DFT results

Compound	Symmetry	Case	Theory	Remark	Result	experiment
orthorhombic ruthenium niobium oxide RuNb$_{2}$O$_{6}$	P2$_{1}$2$_{1}$2, orthorhombic	-	r2SCAN meta-GGA	-	volume 11 Å³ per atom	-
cubic nickel palladium boride Ni$_{2}$Pd$_{6}$B	Fm-3m, cubic	-	r2SCAN meta-GGA	-	volume 14 Å³ per atom	-
cubic thallium titanium oxide Tl$_{2}$Ti$_{2}$O$_{7}$	Fd-3m, cubic	-	HSE06 with spin-orbit coupling	-	excess of the least direct gap over the band gap by HSE06 with spin-orbit coupling 0.30 eV; narrowing of HSE06's band gap by spin-orbit coupling -0.01 eV	-
cubic Ti-Fe-Pd compound Ti$_{2}$FePd	Fm-3m, cubic	-	r2SCAN meta-GGA	-	density 7.25 g/cm³; energy above competing phases 86 meV/atom; cohesive energy 4.84 eV/atom; states at Fermi level 1.21 per eV per atom	-
cubic Sc-Zr-Ti-Fe compound ScZr$_{4}$Ti$_{3}$Fe$_{16}$	P-43m, cubic	-	r2SCAN meta-GGA	-	density 7.02 g/cm³; energy above competing phases 0 meV/atom; cohesive energy 5.02 eV/atom; states at Fermi level 0.58 per eV per atom	-
hexagonal KClO$_{3}$	P-6, hexagonal	spin-unpolarized	r2SCAN meta-GGA	-	formation energy -0.8 eV per atom	KClO3 (monoclinic, P21/m): formation enthalpy = -93.5 kcal/mol (298 K)
orthorhombic MgGa$_{2}$GeN$_{4}$	Cmc2$_{1}$, orthorhombic	-	r2SCAN meta-GGA	-	volume 12 Å³ per atom	-
rhombohedral lithium lanthanum manganese oxide LiLa$_{2}$MnO$_{6}$	R-3, rhombohedral	-	r2SCAN+U	-	formation energy -2.8 eV per atom	-
triclinic Sc$_{2}$SbTe$_{5}$	P1, triclinic	-	r2SCAN+rVV10	-	largest atomic moment 0.24 μB; magnetisation 0.00 T; lead of parallel spins over the best other order -4 meV per magnetic atom	-
tetragonal scandium iridium hydride ScIrH$_{3}$	P4/mbm, tetragonal	-	r2SCAN meta-GGA	-	formation energy -0.4 eV per atom	-
trigonal tin molybdenum selenide SnMoSe$_{5}$	P3m1, trigonal	-	r2SCAN+rVV10	-	density 6.15 g/cm³; energy above competing phases 292 meV/atom; cohesive energy 3.50 eV/atom; states at Fermi level 0.34 per eV per atom	-
orthorhombic lanthanum yttrium oxide LaYO$_{3}$	Ibca, orthorhombic	(011) slab	r2SCAN meta-GGA	-	surface energy 1.1 J/m²	-
rhombohedral Zn$_{3}$BN$_{3}$	R-3, rhombohedral	-	r2SCAN meta-GGA	-	magnetic moment 0.0 μB per atom	-
monoclinic NiSnSb$_{2}$S$_{6}$	P2$_{1}$/c, monoclinic	-	r2SCAN+rVV10	-	computed band gap 0.8 eV	-
LiBe3BO5	P21	-	HSE06 hybrid DFT	-	computed band gap 9.6 eV	-
rhombohedral gallium vanadium sulfide Ga$_{2}$V$_{2}$S$_{5}$	R-3m, rhombohedral	-	r2SCAN meta-GGA	-	density 3.76 g/cm³; energy above competing phases 28 meV/atom; cohesive energy 4.34 eV/atom	-
Zr2Ir3Pt3	Pmmm	-	r2SCAN meta-GGA	-	formation energy -0.9 eV per atom	-
monoclinic zinc tungsten oxide Zn$_{2}$WO$_{5}$	P2$_{1}$/c, monoclinic	-	r2SCAN meta-GGA	-	volume 12 Å³ per atom	-
tetragonal nickel palladium telluride NiPd$_{5}$Te	P4/mmm, tetragonal	j: 0.1, double counting: fixed, bands: r2scan, kelvin: 600	r2SCAN+DMFT at 600 K with J = 0.1 eV and a fixed double counting	-	magnetic ions' share of the states at the poorer edge of the gap by DMFT, taken as 0 if there is no gap or a wide band sets it 0.00 %	-
hexagonal BiHg$_{3}$SeS$_{3}$Br	P6$_{3}$mc, hexagonal	-	DD-r2SCANH with spin-orbit coupling	-	computed band gap 2.2 eV	-
orthorhombic copper gallium germanide Cu$_{2}$GaGe	Pmmn, orthorhombic	-	r2SCAN meta-GGA	-	formation energy 0.0 eV per atom	-
orthorhombic barium titanium sulfide BaTiS$_{3}$	Cmc2$_{1}$, orthorhombic	(110) slab	r2SCAN meta-GGA	perhaps lowered by a distortion	surface energy 0.3 J/m²	-
MgNi2Pd9Te2	Pm	-	r2SCAN meta-GGA	-	density 10.11 g/cm³; energy above competing phases 62 meV/atom; cohesive energy 4.00 eV/atom; states at Fermi level 0.57 per eV per atom	-
monoclinic Cu$_{2}$O$_{2}$(SeO$_{4}$)	C2/c, monoclinic	-	r2SCAN+rVV10	-	magnetic moment 0.0 μB per atom	-